HSE gives ScLaTe<sub>2</sub> [R-3m] a calculated band gap of 0.00 eV.
r²SCAN gives Nb<sub>3</sub>O<sub>7</sub>Cl [Pnma] a calculated band gap of 2.52 eV.